First-principles data

revPBE run on CN2Sr (space group R-3m) (remark: doubtful) finished: D(E) averaged from about 0.2 eV below to about 0.2 eV above EF = 0.111 states/eV per atom
DFT-PBE run on Mo5N6W (space group C2/m), +3% shear strain between [100] and [010] finished: calculated band gap Eg = 0.0 eV
DFT-r2SCAN run on Al2O6ScY (space group Imm2) finished: mh* (harmonic average over directions) = 1.178 m0
DFT-PBE run on InN2Sc (space group R-3m) finished: calculated lowest direct band-gap energy E_dir = 1.377 eV
DFT-PBEsol run on rock-salt SnTe (space group Fm-3m), +2% biaxial strain in the (001) plane, other dimensions held finished: mean distance to the closest neighbouring atom = 3.140 Å, min. Sn–1NN distance = 3.140 Å, longest Sn bond length in the first coordination shell = 3.203 Å
revPBE+D3(BJ) run on LiBiO2 (space group R-3m) finished: mh* (harmonic average over directions) = 1.158 m0
HSE06@PBE run on Cd3Se4Zn (space group Cm), -2% biaxial strain in the (010) plane finished: calculated lowest direct band-gap energy E_dir = 1.603 eV
PET-MAD-S 1.6 (machine-learned potential) run on AuInSb2 (space group R3m) finished: average volume per atom = 32 Å³/atom